DFT results

Formula  Space group  Method  Result  expt.
BaTiPdAs2  I-4m2, #119  DFT (r2SCAN)  bulk modulus 66 GPa  -
HfNbCu2Sn4  P4mm, #99  DFT (r2SCAN)  interband ε2 at 0.5 eV 41; interband ε2 at 0.75 eV 37; interband ε2 at 1 eV 31; interband ε2 at 1.25 eV 31; interband ε2 at 1.5 eV 35; interband ε2 at 2 eV 28  -
Y3Ir2PtZn3  P-62m, #189  DFT (r2SCAN)  interband ε2 at 3 eV 17; interband ε2 at 5 eV 6.7  -
Ca2Pd5Ga4  Fmmm, #69  DFT (r2SCAN)  plasma frequency 3.66 eV; rms band velocity at the Fermi level 4.87 ×10⁵ m/s; resistivity–mean free path product (ρλ) 20.3 ×10⁻¹⁶ Ω m²; ħω_p,min 2.83 eV; plasma frequency along the direction where it is highest 4.90 eV; ρ × λ (best axis) 12.6 ×10⁻¹⁶ Ω m²  -
ordered GeSe0.75S0.25  Pmn21, #31  r²SCAN shifted to the HSE06 gap  theoretical absorption onset relative to the band gap 0.05 eV; direct-transition absorption onset at α = 10 × 10⁴ cm⁻¹ 1.45 eV; direct-transition absorption coefficient α(589 nm) 54 per μm; photovoltaic efficiency limit of a 0.5 μm film from direct optical transitions 31.6 %  -
Ta3I7  Cmce, #64  r²SCAN+rVV10  ΔE_hull 0.0 meV per atom; energy of cohesion 4.07 eV per atom; volumetric mass density 6.84 g cm⁻³; formation enthalpy with spin-orbit coupling -0.536 eV per atom  density = 6.85 g/cm³
Ba2IrO5  Pnma, #62  DFT (r2SCAN)  Néel temperature TN 77 K; T_MFA 166 K; Weiss temperature -261 K; magnon band width 33 meV; maximum magnon velocity v_max 17 km s⁻¹; minimum magnon velocity v_min 3.0 km s⁻¹  -
HgCoPuO6  P-31c, #163  r²SCAN+U  in-plane (ab) hole effective mass 2.4 m₀; c-axis hole effective mass 1.4 m₀  -
BaFePoO6  C2, #5  r²SCAN+U  average Bader charge of Ba 1.71 e; average Bader charge of Fe 1.97 e; average Bader charge of Po 2.97 e; average Bader charge of O -1.11 e  -
YMgPt2Ge2  P-3m1, #164  DFT (r2SCAN)  interband ε2 at 3 eV 11; interband ε2 at 5 eV 8.5  -
Tl6Si2O7  P-3  hybrid DFT (HSE06)  theoretical Eg (direct) 2.18 eV; theoretical band gap with SOC 2.06 eV; theoretical spin-orbit-corrected direct band-gap energy 2.09 eV  -
RhS2Br12  R-3m  r²SCAN+rVV10  CIELAB lightness 63; a* -3; colour coordinate b* -4; colour coordinate C* (CIELAB) 5  -